{"compound": "CuFe₂Sc₆", "space_group": "Immm, orthorhombic", "method": "r2SCAN meta-GGA", "saturation magnetization [T]": 0.085, "spin polarization at the Fermi level [%]": -14}
{"compound": "columbite-type iron(II) tantalate", "method": "r2SCAN+U", "saturation magnetization [T]": 0.45}
{"compound": "CsAgPuCl6", "space_group": "P-31c", "method": "r2SCAN+rVV10", "saturation magnetization [T]": 0.15}
{"compound": "RhPt3", "space_group": "Pmmm", "method": "r2SCAN meta-GGA", "saturation magnetization [T]": 0.41, "spin polarization at the Fermi level [%]": 9}
{"compound": "Eu₂P₃N₇", "space_group": "P4̄2₁m, tetragonal", "method": "r2SCAN meta-GGA", "saturation magnetization [T]": 0.99, "spin polarization at the Fermi level [%]": 100}
{"compound": "GaBa₂", "space_group": "I4/mmm, tetragonal", "method": "r2SCAN+rVV10", "saturation magnetization [T]": 0.008, "spin polarization at the Fermi level [%]": 5}
{"compound": "Mn2Co2GeSi", "space_group": "Pmc21", "method": "r2SCAN meta-GGA", "saturation magnetization [T]": 1.24, "spin polarization at the Fermi level [%]": 70}
{"compound": "K3Ag2FeF9", "space_group": "C2/m", "method": "r2SCAN+U", "saturation magnetization [T]": 0.20, "spin polarization at the Fermi level [%]": 100}